DFT results

N at the Σ13 (431)[-111] symmetric tilt grain boundary in fcc Cu, areal solute density 1/0.98 nm⁻²
functional: r2SCAN meta-GGA
remark: this method missed its lab check
minimum segregation energy over all sites, relative to an interstitial site in bulk Cu (negative if bound): -0.76 eV

amorphous InGaZnO4, O atom (bonded to 1 In, 1 Ga and 1 Zn; 2.82 Å from the defect) at an O vacancy (charge +2; the missing O was bonded to 2 Ga and 1 Zn; nearest metals Zn at 1.8 Å, Ga at 2.2 Å, Ga at 2.3 Å, Zn at 2.9 Å and Zn at 3.4 Å)
functional: LAK on r2SCAN geometries
remark: such values missed their lab check; a learned potential made the glass
¹⁷O quadrupole coupling constant (C_Q): 3.92 MHz